First-principles data

r²SCAN on r²SCAN+rVV10 geometries run on bare Ru(0001), surface Ru atom (bonded to 9 Ru, and to W of the adsorbate; 0.1 Å above the adsorbate-free surface's top heavy atom) beside reacted WCl5 (split into Cl3W (on Ru) and 2 × Cl (on Ru)), coverage 0.99 per nm² (remark: other products may be lower) finished: ground-state QTAIM charge of Ru = -0.16 e, net Bader charge of the core-ionized ruthenium atom, core-hole charge included = -0.46 e
r²SCAN on r²SCAN+rVV10 geometries run on bare RuAl(110), surface Ru atom (bonded to 6 Al and 4 Ru, and to C and O of the adsorbate; 0.1 Å above the adsorbate-free surface's top heavy atom) beside intact adsorbed CF3COOH, coverage 1.00 per nm² finished: ground-state QTAIM charge of Ru = -1.19 e, net Bader charge of the core-ionized ruthenium atom, core-hole charge included = -1.18 e